Computed values

Q: What does GGA-PBEsol give for AuHfN (I4/mmm)?
A: The near-Fermi-level density of states (DOS, window half-width ≈ 0.2 eV) is 0.227 states/eV per atom.

Q: What does GGA-PBEsol give for NiIrScY(110) surface (F-43m) (thickness t = 6.9 Å) (remark: doubtful)?
A: The near-Fermi-level density of states (DOS, window half-width ≈ 0.2 eV) is 0.775 states/eV per atom.

Q: What does LDA give for SnGa2Co2(0001) surface (P-3m1) (thickness t = 9.7 Å)?
A: The near-Fermi-level density of states (DOS, window half-width ≈ 0.2 eV) is 0.750 states/eV per atom.

Q: What does r²SCAN give for FeNaP (P4/nmm)?
A: The near-Fermi-level density of states (DOS, window half-width ≈ 0.2 eV) is 0.368 states/eV per atom.

Task: estimate the LDA result for Cu3Pd2Y2 (C2/m).
Answer: near-Fermi-level density of states (DOS, window half-width ≈ 0.2 eV) 0.488 states/eV per atom

Task: estimate the r²SCAN result for Ga3Co7 (C2/m).
Answer: near-Fermi-level density of states (DOS, window half-width ≈ 0.2 eV) 0.492 states/eV per atom, degree of spin polarisation around EF -34.39 % and max. atomic spin moment ms 2.189 μ_B

Q: What does r²SCAN give for ZnCu4La5(110) surface (P4/mmm) (thickness t = 5.1 Å)?
A: The near-Fermi-level density of states (DOS, window half-width ≈ 0.2 eV) is 1.188 states/eV per atom.

Task: estimate the vdW-DF3-opt1 result for WTa2B2(100) surface (P4/mbm) (thickness t = 12.1 Å).
Answer: near-Fermi-level density of states (DOS, window half-width ≈ 0.2 eV) 0.480 states/eV per atom

Task: estimate the r²SCAN result for Sc2Ti2CBi2(001) surface (I4/mmm) (thickness t = 14.9 Å).
Answer: near-Fermi-level density of states (DOS, window half-width ≈ 0.2 eV) 0.694 states/eV per atom

Task: estimate the HSE result for Zn2AgAu2Ca(10-10) surface (P-3m1) (thickness t = 7.7 Å) (remark: doubtful).
Answer: near-Fermi-level density of states (DOS, window half-width ≈ 0.2 eV) 0.257 states/eV per atom

Task: estimate the r²SCAN result for Ag2Pt3 (R-3m).
Answer: near-Fermi-level density of states (DOS, window half-width ≈ 0.2 eV) 0.753 states/eV per atom

Task: estimate the GGA-PBEsol result for Zn2CuTa(110) surface (P4/mmm) (thickness t = 3.9 Å).
Answer: near-Fermi-level density of states (DOS, window half-width ≈ 0.2 eV) 0.590 states/eV per atom

Task: estimate the GGA-PBEsol result for Cu3Ni3Ti2(10-10) surface (R32) (thickness t = 9.8 Å).
Answer: near-Fermi-level density of states (DOS, window half-width ≈ 0.2 eV) 0.683 states/eV per atom

Q: What does N12 give for fluorite-type In2Pt(311) surface (thickness t = 3.8 Å)?
A: The near-Fermi-level density of states (DOS, window half-width ≈ 0.2 eV) is 0.725 states/eV per atom.

Q: What does r²SCAN give for CoRh(10-10) surface (P-3m1) (thickness t = 9.0 Å)?
A: The near-Fermi-level density of states (DOS, window half-width ≈ 0.2 eV) is 1.199 states/eV per atom, the degree of spin polarisation around EF is -27.77 % and the max. atomic spin moment ms is 2.127 μ_B.

Task: estimate the GGA-PBEsol result for the (10-10) surface of GdPdIn (P-62m) (6.6 Å film).
Answer: near-Fermi-level density of states (DOS, window half-width ≈ 0.2 eV) 1.571 states/eV per atom, degree of spin polarisation around EF -36.54 % and max. atomic spin moment ms 7.024 μ_B

Q: What does LDA give for Al3CuY3Ge2(10-10) surface (P-62m) (thickness t = 12.0 Å)?
A: The near-Fermi-level density of states (DOS, window half-width ≈ 0.2 eV) is 0.464 states/eV per atom.

Task: estimate the GGA-PBEsol result for a slab model of the (100) surface of Ag3Pd (~12 Å thick ({0001} of the parent hexagonal lattice), outermost Ag replaced by Li).
Answer: near-Fermi-level density of states (DOS, window half-width ≈ 0.2 eV) 0.267 states/eV per atom

Q: What does HSE give for the (11-20) surface of Nb4SnC2P (P-6m2) (4.9 Å film)?
A: The near-Fermi-level density of states (DOS, window half-width ≈ 0.2 eV) is 0.404 states/eV per atom.

Task: estimate the r²SCAN result for Ti2Ta2Zn (Fmmm).
Answer: near-Fermi-level density of states (DOS, window half-width ≈ 0.2 eV) 1.209 states/eV per atom

Q: What does r2SCAN+rVV10 give for the (110) surface of NbPd3Zn2 (P4/mmm) (4.0 Å film)?
A: The near-Fermi-level density of states (DOS, window half-width ≈ 0.2 eV) is 0.751 states/eV per atom.

Q: What does r2SCAN+D3(BJ) give for SnAu2Sb2 (R-3m)?
A: The near-Fermi-level density of states (DOS, window half-width ≈ 0.2 eV) is 0.440 states/eV per atom.

Task: estimate the HSE result for the (010) surface of Fe2Co2Al7 (C2/m) (7.4 Å film).
Answer: near-Fermi-level density of states (DOS, window half-width ≈ 0.2 eV) 0.168 states/eV per atom, degree of spin polarisation around EF 70.43 % and max. atomic spin moment ms 2.490 μ_B

Q: What does SG4 give for Sr3In2Sn2 (Immm)?
A: The near-Fermi-level density of states (DOS, window half-width ≈ 0.2 eV) is 0.324 states/eV per atom.